First-principles data

* La₃MnSi₅ (lanthanum manganese silicide) in #189, neutral vacancy on the manganese sublattice, Mn-rich limit: DFT (r2SCAN) formation enthalpy 0.57 eV
* Ge₂SiN₄ in #148: DFT (r2SCAN) calculated energy band gap 3.45 eV
* Zn₃In₃As₄Te₂ in #115, (116)-oriented surface: r²SCAN+rVV10 surface energy σ 0.64 J m-2
* ZnWN₂ (zinc tungsten nitride) in #186: DFT (r2SCAN) bulk modulus B0 269 GPa
* Cs₇Zn₁₂InSe₁₆ (cesium zinc indium selenide) in #8: hybrid DFT (HSE06) calculated energy band gap 3.25 eV
* Pr₂CuGe₆H₃ in #12: DFT (r2SCAN) formation energy -0.27 eV atom⁻¹
* Ta₄WReB₄ (tantalum tungsten rhenium boride) in #83: DFT (r2SCAN) formation energy -0.75 eV atom⁻¹
* TlLaO₂ (thallium lanthanum oxide) in #166: hybrid DFT (HSE06) calculated energy band gap 2.82 eV